Ba₂ThGeO₆(3 1 1) (space group Fm3̄m)
functional: r²SCAN
γ_surf: 1.0 J/m^2

K₄HgP₂(101̄7) (space group R3̄m)
functional: r2SCAN+rVV10
γ_surf: 0.3 J/m^2

WRe₃(0 0 1) (space group P4₂/mmc)
functional: r²SCAN
γ_surf: 3.1 J/m^2

BaMgTe₂(1 0 1) (space group Pnma)
functional: r2SCAN+rVV10
remark: perhaps lowered by a distortion
γ_surf: 0.5 J/m^2

ThIrCu(2 1 0) (space group Pnma)
functional: r²SCAN
γ_surf: 1.2 J/m^2

Fe₅Si₃(101̄0) (space group P6₃/mcm)
functional: r²SCAN
γ_surf: 2.2 J/m^2

sodium zinc arsenate(213̄0) (space group P6₃)
functional: r²SCAN
remark: perhaps lowered by a distortion
γ_surf: 0.9 J/m^2

LuScVFe3 (space group P63mc), (10-12) surface
functional: r²SCAN
γ_surf: 2.0 J/m^2

VO (space group Pbcm), (011) surface
functional: r²SCAN
remark: may be polar
γ_surf: 1.9 J/m^2

FeRhPd₆(1 1 0) (space group Fm3̄m)
functional: r²SCAN
γ_surf: 1.9 J/m^2

CsGeI3 (space group R3m), (10-14) surface
functional: r²SCAN
γ_surf: 0.1 J/m^2

Mn2Co3NiSi3 (space group P63/mcm), (10-12) surface
functional: r²SCAN
γ_surf: 1.7 J/m^2